First-principles data

- Ca4As2ClBr (P2/m): GGA-PBEsol (remark: without LO-TO splitting) top zone-centre optical mode 247 cm-1